{"formula": "Au2Ni7", "sg": "P-31m", "xc": "r2SCAN", "CIELAB lightness L*": 86, "color coordinate a*": 0.00, "color parameter b*": 5, "colour coordinate C* (CIELAB)": 5}